{"compound": "rhombohedral AgO8S2Sn", "space_group": "R-3", "method": "r2SCAN", "elastic constant (C11) [GPa]": 82.5, "elastic constant (C12) [GPa]": 46.8, "elastic constant (C13) [GPa]": 33.1, "elastic constant (C33) [GPa]": 46.2, "elastic constant (C44) [GPa]": 26.8, "elastic constant (C14) [GPa]": 3.2}
{"compound": "Cs2LiMnO4", "space_group": "Cmc21", "method": "r2SCAN+U", "elastic constant (C11) [GPa]": 82.7, "elastic constant (C12) [GPa]": 18.2, "elastic constant (C13) [GPa]": 16.2, "elastic constant (C22) [GPa]": 46.6, "elastic constant (C23) [GPa]": 20.6, "elastic constant (C33) [GPa]": 65.0}
{"compound": "cubic DyPo", "space_group": "Fm-3m", "method": "r2SCAN+rVV10", "elastic constant (C11) [GPa]": 161, "elastic constant (C12) [GPa]": 13.9, "elastic constant (C44) [GPa]": 1.3}
{"compound": "monoclinic La-Sn-Bi compound La8Sn3Bi3", "space_group": "C2", "method": "r2SCAN+rVV10", "elastic constant (C46) [GPa]": 0.0}
{"compound": "Mg3Pt2AuGa3", "space_group": "P-62m", "method": "r2SCAN", "elastic constant (C11) [GPa]": 179, "elastic constant (C12) [GPa]": 90.7, "elastic constant (C13) [GPa]": 87.5, "elastic constant (C33) [GPa]": 84.1, "elastic constant (C44) [GPa]": 50.9}
{"compound": "orthorhombic manganese nickel arsenide MnNiAs", "space_group": "Pnma", "method": "r2SCAN", "elastic constant (C11) [GPa]": 177, "elastic constant (C12) [GPa]": 80.6, "elastic constant (C13) [GPa]": 85.3, "elastic constant (C22) [GPa]": 184, "elastic constant (C23) [GPa]": 113, "elastic constant (C33) [GPa]": 220}
{"compound": "tetragonal La-Ni-Sn compound LaNi4Sn2", "space_group": "I4/mcm", "method": "r2SCAN", "elastic constant (C11) [GPa]": 188, "elastic constant (C12) [GPa]": 90.9, "elastic constant (C13) [GPa]": 98.3, "elastic constant (C33) [GPa]": 193, "elastic constant (C44) [GPa]": 53.7, "elastic constant (C66) [GPa]": 12.7}
{"compound": "monoclinic yttrium scandium hafnium nitride YSc2Hf3N6", "space_group": "C2/m", "method": "r2SCAN", "elastic constant (C44) [GPa]": 181, "elastic constant (C55) [GPa]": 180, "elastic constant (C66) [GPa]": 176, "elastic constant (C15) [GPa]": -14.7, "elastic constant (C25) [GPa]": 13.7, "elastic constant (C35) [GPa]": 1.0}
{"compound": "LaY3Pd4", "space_group": "Pm", "method": "r2SCAN", "elastic constant (C46) [GPa]": 3.0}
{"compound": "monoclinic indium chromium fluoride In2CrF8", "space_group": "C2/m", "method": "r2SCAN+U", "remark": "elastically unstable", "elastic constant (C11) [GPa]": 187, "elastic constant (C12) [GPa]": 66.4, "elastic constant (C13) [GPa]": 82.1, "elastic constant (C22) [GPa]": 179, "elastic constant (C23) [GPa]": 41.0, "elastic constant (C33) [GPa]": 85.6}
{"compound": "Ta2Cr3B4", "space_group": "P21/c", "method": "r2SCAN", "elastic constant (C44) [GPa]": 225, "elastic constant (C55) [GPa]": 225, "elastic constant (C66) [GPa]": 262, "elastic constant (C15) [GPa]": -5.8, "elastic constant (C25) [GPa]": 10.2, "elastic constant (C35) [GPa]": -17.2}
{"compound": "monoclinic Li2MoO6Te", "space_group": "P2_1/c", "method": "r2SCAN", "elastic constant (C46) [GPa]": -0.4}
{"compound": "monoclinic magnesium iron oxide Mg3FeO4", "space_group": "P2_1/m", "method": "r2SCAN+U", "elastic constant (C46) [GPa]": -1.6}
{"compound": "hexagonal lutetium molybdenum antimonide Lu6MoSb2", "space_group": "P-62m", "method": "r2SCAN+rVV10", "elastic constant (C11) [GPa]": 127, "elastic constant (C12) [GPa]": 52.9, "elastic constant (C13) [GPa]": 46.7, "elastic constant (C33) [GPa]": 104, "elastic constant (C44) [GPa]": 59.3}
{"compound": "BaSr2In9", "space_group": "R-3m", "method": "r2SCAN", "elastic constant (C11) [GPa]": 56.6, "elastic constant (C12) [GPa]": 30.1, "elastic constant (C13) [GPa]": 30.1, "elastic constant (C33) [GPa]": 56.0, "elastic constant (C44) [GPa]": 6.5, "elastic constant (C14) [GPa]": -7.2}
{"compound": "BiFe2Si2O9", "space_group": "P1", "method": "r2SCAN+U+rVV10", "elastic constant (C44) [GPa]": 16.7, "elastic constant (C55) [GPa]": 21.3, "elastic constant (C66) [GPa]": 63.2, "elastic constant (C14) [GPa]": -4.4, "elastic constant (C15) [GPa]": -6.1, "elastic constant (C16) [GPa]": -7.5}
{"compound": "triclinic Mn2NbNi3O24P6", "space_group": "P1", "method": "r2SCAN+U", "elastic constant (C24) [GPa]": -10.6, "elastic constant (C25) [GPa]": 5.4, "elastic constant (C26) [GPa]": 14.8, "elastic constant (C34) [GPa]": -9.9, "elastic constant (C35) [GPa]": 8.5, "elastic constant (C36) [GPa]": 11.0}
{"compound": "monoclinic terbium orthotantalate", "space_group": "C2/c", "method": "r2SCAN", "elastic constant (C44) [GPa]": 69.9, "elastic constant (C55) [GPa]": 94.1, "elastic constant (C66) [GPa]": 68.0, "elastic constant (C15) [GPa]": 14.0, "elastic constant (C25) [GPa]": -5.0, "elastic constant (C35) [GPa]": -24.3}
{"compound": "CaMn2Si4O12", "space_group": "P1", "method": "r2SCAN+U", "elastic constant (C11) [GPa]": 144, "elastic constant (C12) [GPa]": 77.1, "elastic constant (C13) [GPa]": 67.6, "elastic constant (C22) [GPa]": 225, "elastic constant (C23) [GPa]": 86.0, "elastic constant (C33) [GPa]": 193}
{"compound": "rhombohedral tricalcium dinitride", "space_group": "R-3c", "method": "r2SCAN", "elastic constant (C11) [GPa]": 141, "elastic constant (C12) [GPa]": 60.9, "elastic constant (C13) [GPa]": 42.8, "elastic constant (C33) [GPa]": 123, "elastic constant (C44) [GPa]": 41.0, "elastic constant (C14) [GPa]": 5.5}
{"compound": "monoclinic Co-Ni-Pt compound Co4Ni8Pt", "space_group": "C2/m", "method": "r2SCAN", "elastic constant (C46) [GPa]": -8.7}
{"compound": "monoclinic hafnium phosphide Hf7P4", "space_group": "C2/m", "method": "r2SCAN", "elastic constant (C46) [GPa]": 6.3}
{"compound": "orthorhombic Ca-Rh-Sn compound Ca3RhSn", "space_group": "Fmmm", "method": "r2SCAN", "elastic constant (C11) [GPa]": 111, "elastic constant (C12) [GPa]": 19.9, "elastic constant (C13) [GPa]": 21.4, "elastic constant (C22) [GPa]": 72.5, "elastic constant (C23) [GPa]": 26.7, "elastic constant (C33) [GPa]": 83.5}
{"compound": "monoclinic C3H9ClN2O2", "space_group": "P2_1", "method": "r2SCAN+rVV10", "elastic constant (C44) [GPa]": 3.6, "elastic constant (C55) [GPa]": 5.7, "elastic constant (C66) [GPa]": 10.4, "elastic constant (C15) [GPa]": 1.4, "elastic constant (C25) [GPa]": 1.1, "elastic constant (C35) [GPa]": 4.8}